First-principles data

reaction Rh(C2H4)2(acac)(g) + 7 O2(g) → Rh(s) + 7 CO2(g) + 2 CO(g) + 15/2 H2(g), acac: acetylacetonate / rev-vdW-DF2 (remark: this method missed its lab check, putting depositions too far uphill) / reaction energy (electronic) -24.66 eV / free energy change of the reaction at 200 °C, 1 bar of each gas -30.94 eV / free energy change of the reaction at 300 °C, 1 bar of each gas -31.97 eV / free energy change of the reaction at 400 °C, 1 bar of each gas -33.02 eV
reaction MoO2F2(g) + 2 NH3(g) → Mo(s) + N2(g) + 2 H2O(g) + 2 HF(g) / RPBE//rev-vdW-DF2 (remark: this method missed its lab check, putting depositions too far uphill) / reaction energy (electronic) 2.33 eV / free energy change of the reaction at 200 °C, 1 bar of each gas 0.96 eV / free energy change of the reaction at 300 °C, 1 bar of each gas 0.70 eV / free energy change of the reaction at 400 °C, 1 bar of each gas 0.44 eV
the reaction RuCp2(g) + CH3CH(CH3)OH(g) → Ru(s) + 2 CpH(g) + CH3C(CH2)OH(g) / optB88-vdW//rev-vdW-DF2 (remark: this method missed its lab check, putting depositions too far uphill) / reaction energy (electronic) 1.16 eV / free energy change of the reaction at 200 °C, 1 bar of each gas 0.12 eV / free energy change of the reaction at 300 °C, 1 bar of each gas -0.08 eV / free energy change of the reaction at 400 °C, 1 bar of each gas -0.27 eV
the reaction Ru(acac)3(g) + 4 SiH2I2(g) → RuSi(s) + SiI4(g) + 3 CH3CHO(g) + 2 CH3CCH(g) + 2 SiI2(g) + 3 CO(g) + 9/2 H2(g), acac: acetylacetonate / rev-vdW-DF2 (remark: this method missed its lab check, putting depositions too far uphill) / reaction energy (electronic) 9.61 eV / free energy change of the reaction at 200 °C, 1 bar of each gas 1.04 eV / free energy change of the reaction at 300 °C, 1 bar of each gas -0.55 eV / free energy change of the reaction at 400 °C, 1 bar of each gas -2.13 eV
reaction Ir(CH2CHCH2)3(g) + Al(C2H5)3(g) → IrAl(s) + 15/2 C2H4(g) / r2SCAN+rVV10//rev-vdW-DF2 (remark: this method missed its lab check, putting depositions too far uphill) / reaction energy (electronic) 0.88 eV / free energy change of the reaction at 200 °C, 1 bar of each gas -3.41 eV / free energy change of the reaction at 300 °C, 1 bar of each gas -4.22 eV / free energy change of the reaction at 400 °C, 1 bar of each gas -5.02 eV
heterogeneous reaction Ir(CH2CHCH2)3(gas) + 9 HCOOH(gas) → Ir(solid) + 18 CO(gas) + 33/2 H2(gas) / r2SCAN+rVV10//rev-vdW-DF2 (remark: this method missed its lab check, putting depositions too far uphill) / reaction energy (electronic) 23.16 eV / free energy change of the reaction at 200 °C, 1 bar of each gas 2.98 eV / free energy change of the reaction at 300 °C, 1 bar of each gas -0.37 eV / free energy change of the reaction at 400 °C, 1 bar of each gas -3.74 eV
reaction Ni(PF3)4(g) + 2 SiH2Cl2(g) → NiSi2(s) + 4 PF3(g) + 4 HCl(g) / RPBE//rev-vdW-DF2 (remark: this method missed its lab check, putting depositions too far uphill) / reaction energy (electronic) 3.34 eV / free energy change of the reaction at 200 °C, 1 bar of each gas -0.33 eV / free energy change of the reaction at 300 °C, 1 bar of each gas -1.02 eV / free energy change of the reaction at 400 °C, 1 bar of each gas -1.71 eV